Simulation summary

alpha-quartz SiO2 [P3221], Ga on Si's site next to N on O's site, charge -1, C1 symmetry, atom: the defect's N, with 1 Si and 1 Ga as neighbours
functional: DFT (r2SCAN)
maximum eigenvalue of the atom's 3×3 on-site Hessian block (all other atoms frozen): 39.9 eV/Å²
second-largest eigenvalue of the single-atom Hessian (all other atoms frozen): 11.0 eV/Å²
on-site force constant along the softest direction (all other atoms fixed): 3.91 eV/Å²